First-principles data

* PtPdSe4 in P21/c, -1% uniaxial strain along [001]: rev-vdW-DF2 computed smallest direct gap 0.484 eV